{"formula": "Sb2Te3", "sg": "R-3m", "case": "at 4 GPa", "xc": "PBE+D3(BJ)", "min. optical phonon freq. at Γ (imag. as negative) [cm^-1]": 61.45}
{"formula": "YIn3N4", "sg": "Cmmm", "xc": "DFT (LDA)", "min. optical phonon freq. at Γ (imag. as negative) [cm^-1]": 113.9}
{"formula": "Mg2Pb", "sg": "Fm-3m", "xc": "DFT (PBEsol)", "min. optical phonon freq. at Γ (imag. as negative) [cm^-1]": 173.1}
{"formula": "tetragonal NbSi2", "sg": "I4/mmm", "case": "in the unit cell of WSi2", "xc": "DFT (PBEsol)", "min. optical phonon freq. at Γ (imag. as negative) [cm^-1]": 310.7}
{"formula": "cooperite (PtS)", "case": "+1.5% biaxial strain parallel to (001), zero out-of-plane strain", "xc": "PET-MAD-S 1.6 (machine-learned potential)", "min. optical phonon freq. at Γ (imag. as negative) [cm^-1]": 107.0}
{"formula": "rhombohedral HfZr2CrF12", "sg": "R-3m", "xc": "PET-OMat-S (machine-learned potential)", "min. optical phonon freq. at Γ (imag. as negative) [cm^-1]": -98.73}
{"formula": "CdI2-type PtSe2", "case": "-1.5% isotropic strain within the (0001) plane", "xc": "PBE+D3(BJ)", "min. optical phonon freq. at Γ (imag. as negative) [cm^-1]": 164.1}
{"formula": "GeTe", "case": "nanosheet", "xc": "SevenNet-l3i5 (machine-learned potential)", "remark": "doubtful: it relaxed to a cell whose proportions differ from the given one's by over 8%", "min. optical phonon freq. at Γ (imag. as negative) [cm^-1]": 53.52}
{"formula": "CuBr", "case": "nanosheet, in the unit cell of CuI", "xc": "PET-OMat-S (machine-learned potential)", "min. optical phonon freq. at Γ (imag. as negative) [cm^-1]": -34.37}
{"formula": "Ti2CSn MAX phase", "case": "+1.6% isotropic strain within the (0001) plane", "xc": "DFT (r2SCAN)", "min. optical phonon freq. at Γ (imag. as negative) [cm^-1]": 69.73}
{"formula": "Fe2PtNi9", "sg": "Cmmm", "xc": "PET-OMat-S (machine-learned potential)", "min. optical phonon freq. at Γ (imag. as negative) [cm^-1]": 88.76}
{"formula": "tetragonal SrAg2Si2", "sg": "I4/mmm", "case": "+2% isotropic strain within the (001) plane", "xc": "DFT (r2SCAN)", "min. optical phonon freq. at Γ (imag. as negative) [cm^-1]": 74.81}
{"formula": "orthorhombic Sn2WReS8", "sg": "Pmm2", "xc": "PET-OMat-S (machine-learned potential)", "min. optical phonon freq. at Γ (imag. as negative) [cm^-1]": 33.57}
{"formula": "WMoS4", "sg": "P-6m2", "xc": "optB88-vdW", "min. optical phonon freq. at Γ (imag. as negative) [cm^-1]": 27.76}
{"formula": "MoCu", "sg": "P4/nmm", "case": "on the lattice of TiCu", "xc": "DFT (PBEsol)", "min. optical phonon freq. at Γ (imag. as negative) [cm^-1]": -92.33}
{"formula": "alpha-PbO", "sg": "P4/nmm", "case": "-1% isotropic strain within the (001) plane", "xc": "DFT (LDA)", "min. optical phonon freq. at Γ (imag. as negative) [cm^-1]": 91.38}